r2SCAN+rVV10 with HSE06 band edges run on Br3 Cd1 Cs1 (space group P6₃/mmc, #194), missing Br atom (remark: further charges may be stable) finished: zero-phonon line for hole capture in charge state -1 = 2.84 eV, relaxation energy E_rel (hole capture, initial charge -1) = 1.02 eV, mean phonon energy of the q → q + 1 hole-capture transition with q = -1 = 14 meV, Huang–Rhys factor (lower bound) for hole capture in the -1 charge state = 74.4, classical hole capture barrier from the configuration coordinate diagram (initial charge -1) = 0.80 eV, E_em (radiative h⁺ capture, initial charge -1) = 1.81 eV
r2SCAN+rVV10 with HSE06 band edges run on vacancy-ordered double perovskite Cs₂TeI₆, missing Cs atom (remark: further charges may be stable) finished: zero-phonon line (ZPL) for electron capture at q = 0 = 1.34 eV, reorganization energy for electron capture by the q = 0 defect = 0.85 eV, average phonon energy ⟨ħω⟩ for electron trapping at a defect of charge 0 = 12 meV, lower-bound estimate of the Huang–Rhys parameter S for electron trapping in charge state 0 = 71.1, classical barrier for electron capture by multiphonon emission at a center of charge 0 = 0.07 eV
r2SCAN+rVV10 with HSE06 band edges run on Ba2 Bi1 Mg1 Sb1 (space group Cmc2₁, #36), missing Bi atom finished: zero-phonon line for hole capture in charge state 0 = 0.91 eV, relaxation energy E_rel (hole capture, initial charge 0) = 0.22 eV, mean phonon energy of the q → q + 1 hole-capture transition with q = 0 = 18 meV, Huang–Rhys factor (lower bound) for hole capture in the 0 charge state = 12.3, classical hole capture barrier from the configuration coordinate diagram (initial charge 0) = 0.53 eV, E_em (radiative h⁺ capture, initial charge 0) = 0.69 eV
r2SCAN with HSE06 band edges run on Hf3 Lu4 O12 (space group P1̄, #2), Cl replacing O, atomic position 2i: 0.41, 0.58, 0.18 (remark: further charges may be stable) finished: zero-phonon line for hole capture in charge state 0 = 5.08 eV, relaxation energy E_rel (hole capture, initial charge 0) = 1.25 eV, mean phonon energy of the q → q + 1 hole-capture transition with q = 0 = 51 meV, Huang–Rhys factor (lower bound) for hole capture in the 0 charge state = 24.7, classical hole capture barrier from the configuration coordinate diagram (initial charge 0) = 2.93 eV, E_em (radiative h⁺ capture, initial charge 0) = 3.83 eV